Computed values

LDA run on SnCSi2O8 (C2) finished: electron effective mass = 0.66 mₑ
r²SCAN run on orthorhombic Ba3Ti2SnO9 (Cmmm, No. 65), under 2.5 GPa pressure finished: electron effective mass = 2.11 mₑ
PBEsol run on triclinic Si3GeN4SeO (P1, No. 1), -0.75% biaxial strain parallel to (100) finished: electron effective mass = 0.66 mₑ
PBE+D3(BJ) run on trigonal MgZnAsI (P3m1, No. 156) finished: electron effective mass = 0.06 mₑ
PBEsol run on monoclinic In2Al5AsSb4P2 (Cm, No. 8), [100] axis strained uniaxially by -1% finished: electron effective mass = 0.11 mₑ
PBE run on trigonal Ti2Si3C5 (P3m1, No. 156), uniaxial ε_[1-100] = +2.4%, ε⊥ = 0 finished: electron effective mass = 0.83 mₑ
GLLB-SC run on trigonal ordered In0.5Ga0.25Al0.25N (P3m1, No. 156) finished: electron effective mass = 0.14 mₑ
PBE+D3(BJ) run on SnPt2S6 (P-31m), +2% biaxial strain in the (0001) plane, other dimensions held finished: electron effective mass = 0.71 mₑ
LDA run on trigonal ordered W0.5Mo0.5S1.5Se0.5 (P3m1, No. 156), [1-100] axis strained uniaxially by +3% finished: electron effective mass = 0.73 mₑ
TASK run on trigonal ordered GaP0.25As0.75 (P3m1, No. 156), under 1.5 GPa pressure finished: electron effective mass = 0.18 mₑ; vs observed: GaP0.25As0.75 (alloy, F-43m): electron mass = 0.15 m_e (5.7e+18 carriers per cm³, 300 K, n-type, reflectivity and Faraday rotation)
PBE run on InAlP2 (P-4m2), -3% uniaxial strain along [001], other dimensions held (remark: doubtful) finished: electron effective mass = 0.27 mₑ
PBE run on zircon-type ScPO4 (I41/amd) (remark: doubtful) finished: electron effective mass = 2.61 mₑ
PBE run on rhombohedral GeSi6 (R3m, No. 160) finished: electron effective mass = 0.29 mₑ
PBEsol run on monoclinic MgCdZnO3 (Cm, No. 8), +1.5% biaxial strain parallel to (001) finished: electron effective mass = 0.17 mₑ
AM05 run on SnGeSi2O8 (Imm2) finished: electron effective mass = 0.31 mₑ
PBE run on monoclinic HfTi2SiO8 (C2/m, No. 12), -1% biaxial strain parallel to (001) finished: electron effective mass = 1.12 mₑ